Calculated properties

r2SCAN run on TmAu4 (space group I4/m), dilute Cu solute finished: solution energy of Cu = 0.32 eV, Cu solution enthalpy at saturation = 0.43 eV, ΔV_rel(Cu) = -9.2 Å^3, heat of solution at saturation minus that from the element = 0.11 eV